Calculated properties

compound, symmetry, system, functional, remark, result
SrV10O15, "Cmce, no. 64", -, r2SCAN+U, -, calculated Kane energy E_P of the lowest direct interband transition 0.00 eV; calculated absorption onset offset E_onset − E_g 0.05 eV; 589 nm birefringence 0.415; index of refraction at 589 nm 2.07
ZnBe2Te3, Imm2, -, HSE, -, calculated min. direct gap 2.91 eV
NaZn2InTe4, "I-42m, no. 121", "wavelength: 470, thickness: 400, diameter: 20, bias: 0.8, gap: HSE06, bands: semilocal", "HSE06, with r2SCAN's spin-orbit correction", -, calculated band gap energy E_g of the photodiode material 1.58 eV
BaNb4O6, "P4/mmm, no. 123", -, r²SCAN, -, root-mean-square Fermi speed ⟨v_F²⟩^(1/2) 4.99 10⁵ m/s; a-axis plasma energy ħω_p 3.37 eV; ω_p (E ∥ b) 3.37 eV; Drude plasma frequency for E ∥ c 2.89 eV
Al9Sb5Te6, Pmm2, temperature: 300, r2SCAN+rVV10, -, "c-axis phonon thermal conductivity κ_ph at room temperature (Boltzmann transport equation, r²SCAN meta-GGA) 2.17 W/(m·K)"
Sc3Ni3Si, "Cmcm, no. 63", -, r²SCAN, -, G 40 GPa; Young modulus 108 GPa
DyScRhAg, "F-43m, no. 216", (111) surface plane, GGA-PBEsol, -, surface energy 1.29 J m⁻²
LiNi6RhH10, "Cmmm, no. 65", -, r²SCAN, -, G 61 GPa; Young modulus 159 GPa
HfIr6InB, "F-43m, no. 216", -, GGA-PBEsol, -, mass density 18.74 g/cm3; ΔE vs. competing phases 27 meV/atom; DOS at the Fermi level 0.33 per eV per atom
Mg3Zn(O2)4, "R-3, no. 148", -, r²SCAN, -, calculated min. direct gap 3.99 eV
MgZnSi2N4, "P21, no. 4", -, r²SCAN, -, incompressibility 200 GPa
Pt2Ga3, "P-3m1, no. 164", -, r²SCAN, -, 300 K resistivity of 8-nm-wide square nanowires calculated with the r²SCAN functional 32.1 μΩ·cm
boron monoselenide, "P63/mmc, no. 194", -, HSE06+D3, -, E_form -0.23 eV per atom
Ba2La2Ga9Al3Th2N18, "P1, no. 1", -, GGA-PBEsol, -, total magnetic moment per atom 0.00 μ_B/atom
K6O, "I4/mmm, no. 139", (105) surface plane, r²SCAN, perhaps lowered by a distortion, surface energy 0.14 J m⁻²
TiRe4N3, P-6m2, "gap: HSE06, wavelength: 365, period: 100, width: 27, height: 150", "r2SCAN, with independent particles", -, refractive index n of the film at 365 nm 3.93; film k at 365 nm 2.56
gold, "I-43d, no. 220", -, r²SCAN, -, total magnetic moment per atom 0.00 μ_B/atom
CdGa25P25S, "R3, no. 146", -, r2SCANh, -, calculated band gap 2.32 eV
Hf2BeSi, Amm2, spin-orbit: if heavy, "the Boltzmann equation for a metal (on r2SCAN's electron-phonon coupling, with PBEsol's spin-orbit correction)", -, "resistivity due to electron-phonon scattering at room temperature 23.83 μΩ·cm; ρ_ph(300 K) along the best-conducting direction (r2SCAN, SOC-corrected where applicable) 15.91 μΩ·cm; resistivity along the most resistive direction divided by that along the least resistive (r²SCAN, any spin-orbit correction included) 2.23; electronic mean free path ℓ at room temperature from r²SCAN, with any spin–orbit coupling correction included 5.9 nm; electron Drude lifetime τ_D at room temperature from r2SCAN, with spin–orbit correction if any 11.1 fs; 300 K resistivity of 8-nm-wide square nanowires from r2SCAN, corrected for spin-orbit interaction where applicable 22.1 μΩ·cm"
Sc3PbBiTe, "P63mc, no. 186", (10-11) surface plane, r2SCAN+rVV10, -, surface energy 1.05 J m⁻²
ilmenite NiTiO3, R-3, -, r2SCAN+DMFT at 600 K with no U on the anions, -, "DMFT absorption onset (α = 5 μm⁻¹) in the insulating state 3.2 eV; α_sol (200 nm film, DMFT) 4 %; DMFT absorption coefficient at 633 nm 0.0 per μm; reflectivity at 633 nm (DMFT) 17 %; PM-state gap in the DMFT optical-response calculation 3.1 eV"
2H-YCuO2, -, -, r2SCAN+U, -, highest zone-centre vibrational wavenumber excluding the longitudinal-optical (LO) shift 726 cm⁻¹; relative contribution of the strongest band to the total infrared intensity 63 %; band strength A of the most intense infrared absorption 1441 km/mol per formula unit; total integrated infrared absorption intensity per unit volume 37.15 km/mol per Å³; ν (strongest IR line) 327 cm⁻¹
Mn4B6O13, "I-43m, no. 217", -, r2SCAN+U, -, calculated min. direct gap 3.61 eV
NaGaBiSb3, "Pnma, no. 62", -, r2SCAN+rVV10, -, mass density 6.01 g/cm3; atomisation energy per atom 2.71 eV per atom